Calculated properties

At the r2SCAN+U level, rhombohedral CrMnK₃O₈ in R3m shows a theoretical density of 2.89 g/cc and a decomposition energy ΔE_d (compound minus competing phases) of 44 meV per atom.
According to our DFT code (r2SCAN), Cu₂O containing 10^15 N atoms/cm³, grown at 600 °C and anion richness 0 (0 = anion-poor, 1 = anion-rich) has a log₁₀ of the valence-band hole concentration in cm⁻³ of 19.14, a base-10 logarithm of the compensating charge per cubic centimeter of 13.69 and a supersaturation of the dopant of -0.0526 eV.
According to r2SCAN+rVV10, monoclinic RaSeS in C2/m has a formation enthalpy of -1.5 eV atom⁻¹.
According to r²SCAN, interstitial H in Y5Pd2Cd in I4/mcm has a H binding energy (one added atom) of 1.21 eV, an excess volume of the cell with one added H atom over the pristine cell of -0.2 Å^3 and a M_tot(host cell + one H atom) − M_tot(host cell) of -1.33 Bohr magnetons.
According to r2SCAN+rVV10, rhombohedral Al₂MgSe₄ in R-3m has a theoretical density of 3.91 g/cc, a decomposition energy ΔE_d (compound minus competing phases) of 21 meV per atom and a cohesive energy of 4.00 eV atom⁻¹.
According to HSE06, ZnGaON in Pmc21 has a calculated electronic band gap of 1.8 eV.
According to r2SCAN+U, Sr2MnTeO6 in P21/c has a magnetic moment of 0.0 μB/atom.
At the r²SCAN level, β-Lu₂Si₂O₇ shows a theoretical density of 6.24 g/cc, a decomposition energy ΔE_d (compound minus competing phases) of -20 meV per atom and a cohesive energy of 6.93 eV atom⁻¹. Experimentally, it has a density of 6.23 g/cm³ (thortveitite type, monoclinic).
According to VASP (mBJ), a layer of wurtzite-phase SiC 20 micrometres thick containing 2 × 10¹⁵ dopants per cubic centimetre (remark: an upper limit) has a log10 of the tunneling current at the breakdown voltage of -20 A/cm².
At the PBE level, rhombohedral InLaS₂ in R-3m shows an average volume per atom of 29 Å3/atom.
At the r2SCAN+rVV10, against HSE06's band edges level, interstitial H in Mg2BiI in I-42d shows an E_A − E_V of 0.90 eV and a distance of the deepest charge transition level from the closer band edge of 0.65 eV.
According to r2SCAN+rVV10, orthorhombic SnCsBr₂Cl in Pnma has a theoretical density of 4.31 g/cc, a decomposition energy ΔE_d (compound minus competing phases) of -2 meV per atom and a cohesive energy of 3.19 eV atom⁻¹.